Simulation summary

r2SCAN+rVV10 gives PtBi3 [Im-3, no. 204] a density of 11.41 g/cm³, an energy above competing phases of 56 meV/atom, a cohesive energy of 3.59 eV/atom and a states at Fermi level of 0.54 per eV per atom.
r2SCAN0 gives CsAlO2 [P2/m, no. 10] a calculated least direct gap of 7.12 eV, a density of 4.60 g/cm³ and an energy above competing phases of 80 meV/atom.
r2SCAN+rVV10 predicts that the NF3 (0001) surface [P-3, no. 147] has a surface energy of 0.07 J/m2.
r2SCAN+U predicts that TiV2O6 [P42/mnm, no. 136] has a formation energy of -2.73 eV/atom.